First-principles data

Formula, Theory, Remark, Minimum energy thermochemically required for the reaction at 0 K [eV]
dissociative electron attachment to gas-phase Mo(PF3)2 producing Mo(PF3)⁻ and PF3, B2GP-PLYP-D3(BJ)//ωB97X-D3(BJ), not checked against measurements; a ground state's spin is unsure, 0.94